Q: What does r2SCAN give for OsHgCa₂O₆ (R3)?
A: The formation energy is -1.9 eV per atom.

Task: estimate the r2SCAN result for SnAg₈Mg₂ (C2/m).
Answer: free-carrier plasma frequency 6.43 eV, √⟨v_F²⟩ 10.3 ×10⁵ m/s, ρ0λ product 12.9 ×10⁻¹⁶ Ω m², plasma frequency along the direction where it is lowest 6.03 eV, largest principal plasma frequency 6.64 eV and resistivity scaling figure of merit ρλ for the best axis 12.2 ×10⁻¹⁶ Ω m²